{"formula": "Pt7Ag6", "sg": "R-3m", "case": "(10-11) surface, 13.5 Å film", "xc": "r²SCAN", "surface energy [J m-2]": 1.4}
{"formula": "RuNi₄(010) slab", "sg": "No. 71", "case": "5.3 Å thick film", "xc": "BEEF-vdW", "remark": "doubtful: it includes the strain energy of another functional's geometry", "surface energy [J m-2]": 2.3}
{"formula": "CoAg₂Cu₃(112̄0) slab", "sg": "No. 164", "case": "8.0 Å thick film", "xc": "r²SCAN", "surface energy [J m-2]": 1.2}
{"formula": "Ti₃Mo₂Pt(010) slab", "sg": "No. 65", "case": "6.6 Å thick film", "xc": "EAM (force field)", "surface energy [J m-2]": 1.7}
{"formula": "L12 TiIr3", "sg": "Pm-3m", "case": "(311) surface, 4.6 Å film", "xc": "vdW-DF-C09", "remark": "doubtful: it includes the strain energy of another functional's geometry", "surface energy [J m-2]": 3.8}
{"formula": "In₅P₄As(112̄0) slab", "sg": "No. 166", "case": "3.9 Å thick film", "xc": "HISS", "remark": "doubtful: it includes the strain energy of another functional's geometry", "surface energy [J m-2]": 0.5}
{"formula": "PdAuCu₃(001) slab", "sg": "No. 15", "case": "4.3 Å thick film", "xc": "EAM (force field)", "surface energy [J m-2]": 1.4}
{"formula": "Sc₄RuCo(100) slab", "sg": "No. 97", "case": "9.4 Å thick film", "xc": "MACE-MPA-0 (machine-learned potential)", "surface energy [J m-2]": 1.1}